Computed values

CoFe (P2/c) / PBEsol / magnetic moment 2.13 μB/atom; vs measured: CoFe (phase not stated): saturation moment per atom 2.4 μB (293 K)
AlCuSiSe4 (#82), neutral aluminum-site vacancy, 35-atom cell / HSE06 (remark: doubtful) / calculated widest band gap in the vicinity of the Fermi level 0.984 eV